a-InGaZnO₄ (6.9 OH/nm²), F atom (in F5W; bonded to W, and to Ga of the surface) of the adsorbed product of the step O-H* + WF6 → O-WF5* + HF, coverage 0.86 per nm² | r2SCAN+rVV10 (remark: one small patch, and a learned potential made the glass; the surface is metastable, as it has a lower form; the product may have lower forms) | bond length F-W: 2.12 Å | bond length F-Ga (to the surface): 1.94 Å | height above the adsorbate-free surface's top heavy atom: 0.5 Å
a-HfO₂ (6.7 OH/nm²), F atom (bonded to W) of intact adsorbed WF6, coverage 0.84 per nm² | r2SCAN+rVV10 (remark: one small patch, and a learned potential made the glass; partly dissociated, with a bond stretched by over 18%; a bond of the surface opens) | bond length F-W: 1.93 Å | height above the adsorbate-free surface's top heavy atom: -0.9 Å